Calculated properties

| Compound | Space group | Theory | Theoretical energy band gap [eV] |
|---|---|---|---|
| Hf3TeSSe4 | #8 | DFT-HSE06 | 0.8 |